DFT results

[DFT-r2SCAN] GePRh4 (No. 123), wavelength: 960, thickness: 10: minimum plasma frequency over polarization directions = 6.85 eV, R at 960 nm = 81 %, Q_LSP (−ε′/ε″) at 960 nm = 1.54, CIE 1976 lightness (L*) = 76, colour coordinate a* = -6, b* color value (+ yellow, − blue) = 0.00
[DFT-r2SCAN] B4CTc3 (No. 187), wavelength: 633, thickness: 10: minimum plasma frequency over polarization directions = 4.39 eV, R at 633 nm = 44 %, Q_LSP (−ε′/ε″) at 633 nm = 0.00, CIE 1976 lightness (L*) = 74, colour coordinate a* = -3, b* color value (+ yellow, − blue) = -4
[DFT-PBE] SbTeTh (No. 71), wavelength: 633, thickness: 10: minimum plasma frequency over polarization directions = 0.44 eV, spectral width of the transparent region above the lowest plasmon frequency = 0.00 eV, R at 633 nm = 41 %, Q_LSP (−ε′/ε″) at 633 nm = 0.00, CIE 1976 lightness (L*) = 73, colour coordinate a* = -3
[DFT-PBEsol] CaHgTl (No. 187), wavelength: 633, thickness: 10: minimum plasma frequency over polarization directions = 4.48 eV, intermediate-to-maximum principal plasma frequency ratio = 0.61, R at 633 nm = 75 %, Q_LSP (−ε′/ε″) at 633 nm = 1.07, CIE 1976 lightness (L*) = 82, colour coordinate a* = 8
[DFT-PBEsol] BiSb (Fm-3m), wavelength: 532, thickness: 10: minimum plasma frequency over polarization directions = 6.33 eV, spectral width of the transparent region above the lowest plasmon frequency = 0.22 eV, R at 532 nm = 98 %, Q_LSP (−ε′/ε″) at 532 nm = 18.59, CIE 1976 lightness (L*) = 99, colour coordinate a* = 0.00
[DFT-r2SCAN] BePd7 (No. 155), wavelength: 633, thickness: 10: minimum plasma frequency over polarization directions = 2.37 eV, intermediate-to-maximum principal plasma frequency ratio = 1, R at 633 nm = 64 %, Q_LSP (−ε′/ε″) at 633 nm = 0.37, CIE 1976 lightness (L*) = 83, colour coordinate a* = 0.00
[DFT-r2SCAN] Sr4Ti5P2O9 (P4/mbm), wavelength: 555, thickness: 200: minimum plasma frequency over polarization directions = 0.68 eV, intermediate-to-maximum principal plasma frequency ratio = 1, R at 555 nm = 17 %, Q_LSP (−ε′/ε″) at 555 nm = 0.00, CIE 1976 lightness (L*) = 48, colour coordinate a* = -5
[DFT-PBEsol] BaMgTa2O6 (R3), wavelength: 633, thickness: 200: minimum plasma frequency over polarization directions = 3.16 eV, intermediate-to-maximum principal plasma frequency ratio = 0.91, R at 633 nm = 22 %, Q_LSP (−ε′/ε″) at 633 nm = 0.03, CIE 1976 lightness (L*) = 45, colour coordinate a* = 11
[DFT-r2SCAN] GaHgLi2 (No. 216): minimum plasma frequency over polarization directions = 7.07 eV, solar absorption efficiency of a flat surface = 31 %, Q_LSP (−ε′/ε″) at 250 nm = 1.33, R at 250 nm = 67 %, visible light transmission (VLT) at 10 nm film thickness = 74 %
[DFT-r2SCAN] cubic BaMoO3: minimum plasma frequency over polarization directions = 1.76 eV, solar absorption efficiency of a flat surface = 51 %, Q_LSP (−ε′/ε″) at 633 nm = 1.04, R at 633 nm = 61 %, visible light transmission (VLT) at 10 nm film thickness = 75 %, variation of reflectance R with polarisation at 633 nm = 11 points
[DFT-PBEsol] tetragonal GeP (I4mm), wavelength: 800, thickness: 10: minimum plasma frequency over polarization directions = 3.40 eV, R at 800 nm = 60 %, Q_LSP (−ε′/ε″) at 800 nm = 0.04, CIE 1976 lightness (L*) = 80, colour coordinate a* = -2, b* color value (+ yellow, − blue) = -8
[r²SCAN+rVV10] Lu3Ni3Pb2 (No. 63), wavelength: 633, thickness: 10: minimum plasma frequency over polarization directions = 1.82 eV, intermediate-to-maximum principal plasma frequency ratio = 0.78, R at 633 nm = 59 %, Q_LSP (−ε′/ε″) at 633 nm = 0.30, CIE 1976 lightness (L*) = 79, colour coordinate a* = 1
[r²SCAN+rVV10] BiO2Y2 (No. 139): minimum plasma frequency over polarization directions = 0.29 eV, solar absorption efficiency of a flat surface = 45 %, Q_LSP (−ε′/ε″) at 633 nm = 0.00, R at 633 nm = 65 %, visible light transmission (VLT) at 10 nm film thickness = 95 %, variation of reflectance R with polarisation at 633 nm = 64 points
[DFT-PBEsol] SrCa3Pd (P4/mmm), wavelength: 633, thickness: 10: minimum plasma frequency over polarization directions = 3.22 eV, R at 633 nm = 71 %, Q_LSP (−ε′/ε″) at 633 nm = 1.50, CIE 1976 lightness (L*) = 83, colour coordinate a* = 2, b* color value (+ yellow, − blue) = 9
[DFT-r2SCAN] CuAuAl4 (I41/amd): minimum plasma frequency over polarization directions = 7.19 eV, solar absorption efficiency of a flat surface = 31 %, Q_LSP (−ε′/ε″) at 633 nm = 0.48, R at 633 nm = 42 %, visible light transmission (VLT) at 10 nm film thickness = 53 %
[DFT-PBE] CInZr2 MAX phase, wavelength: 500, thickness: 10: minimum plasma frequency over polarization directions = 1.78 eV, R at 500 nm = 49 %, Q_LSP (−ε′/ε″) at 500 nm = 0.00, CIE 1976 lightness (L*) = 77, colour coordinate a* = -1, b* color value (+ yellow, − blue) = 6
[r²SCAN+rVV10] Hf2TiN2Cl2 (R3m): minimum plasma frequency over polarization directions = 0.24 eV, solar absorption efficiency of a flat surface = 36 %, Q_LSP (−ε′/ε″) at 633 nm = 0.88, R at 633 nm = 67 %, variation of reflectance R with polarisation at 633 nm = 29 points
[DFT-r2SCAN] BiMgSbSr (No. 129): minimum plasma frequency over polarization directions = 0.29 eV, solar absorption efficiency of a flat surface = 52 %, Q_LSP (−ε′/ε″) at 555 nm = 0.00, R at 555 nm = 25 %, visible light transmission (VLT) at 10 nm film thickness = 62 %, variation of reflectance R with polarisation at 555 nm = 19 points
[DFT-PBE] Ga6GeK2 (No. 175), wavelength: 633, thickness: 10: minimum plasma frequency over polarization directions = 1.10 eV, R at 633 nm = 71 %, Q_LSP (−ε′/ε″) at 633 nm = 6.19, CIE 1976 lightness (L*) = 88, colour coordinate a* = 1, b* color value (+ yellow, − blue) = -3
[r²SCAN+rVV10] Hg4ZrCl5 (Amm2), wavelength: 633, thickness: 10: minimum plasma frequency over polarization directions = 0.23 eV, spectral width of the transparent region above the lowest plasmon frequency = 0.00 eV, R at 633 nm = 35 %, Q_LSP (−ε′/ε″) at 633 nm = 0.00, CIE 1976 lightness (L*) = 66, colour coordinate a* = -1
[DFT-PBEsol] CaPt2Si2 (No. 139), wavelength: 633, thickness: 10: minimum plasma frequency over polarization directions = 4.71 eV, R at 633 nm = 62 %, Q_LSP (−ε′/ε″) at 633 nm = 0.67, CIE 1976 lightness (L*) = 78, colour coordinate a* = 3, b* color value (+ yellow, − blue) = 20
[DFT-r2SCAN] CIn7Nb2 (No. 166), wavelength: 1240, thickness: 10: minimum plasma frequency over polarization directions = 3.60 eV, intermediate-to-maximum principal plasma frequency ratio = 1, R at 1240 nm = 79 %, Q_LSP (−ε′/ε″) at 1240 nm = 0.31, CIE 1976 lightness (L*) = 92, colour coordinate a* = 0.00
[DFT-r2SCAN] KNiSe2 (No. 166): minimum plasma frequency over polarization directions = 0.06 eV, solar absorption efficiency of a flat surface = 63 %, visible light transmission (VLT) at 200 nm film thickness = 0.0 %
[DFT-r2SCAN] Co4Ge2ScSi2Y (No. 123): minimum plasma frequency over polarization directions = 3.24 eV, intermediate-to-maximum principal plasma frequency ratio = 0.71